Calculated properties

MgNiMn₃O₈ in No. 8 / DFT-PBE / density 4.68 g/cm³ / energy above competing phases 18 meV/atom / cohesive energy 5.02 eV/atom
NaRe₂O₆ in No. 123 / DFT-PBEsol / density 7.49 g/cm³ / states at Fermi level 0.23 per eV per atom
Na2MnO2 in P-1 / DFT-r2SCAN / density 3.23 g/cm³ / energy above competing phases 78 meV/atom / cohesive energy 3.84 eV/atom
Pb2CrWO6 in I4mm / r2SCAN+U / density 9.85 g/cm³
NaAgI₂ in No. 166 / DFT-r2SCAN / density 5.12 g/cm³ / energy above competing phases 36 meV/atom / cohesive energy 2.48 eV/atom
Na3Sc3C2Cl4 in P-3m1 / DFT-r2SCAN / density 2.93 g/cm³ / cohesive energy 4.56 eV/atom
CrReO5 in C2/c / r2SCAN+rVV10 / density 5.51 g/cm³ / energy above competing phases 185 meV/atom / cohesive energy 5.51 eV/atom / states at Fermi level 0.22 per eV per atom
Ce₂UO₆ in No. 71 / r2SCAN+U / density 8.35 g/cm³ / states at Fermi level 0.69 per eV per atom